First-principles data

compound; symmetry; system; method; remark; core-level K 2p binding-energy shift (relative to interstitial K at charge +1) [eV]; initial-state part of the K 2p shift (relative to interstitial K at charge +1) [eV]; final-state (screening) part of the K 2p shift (relative to interstitial K at charge +1) [eV]
alpha-quartz SiO2; P3221; B on Si's site next to interstitial K, charge 0, atom: K with 7 O at 2.41 to 3.12 Å, 1 B at 2.81 Å and 2 Si at 2.95 to 2.99 Å, part of the defect; r2SCAN ΔSCF; such values missed their lab check, which had only other elements; -1.31; -1.29; -0.02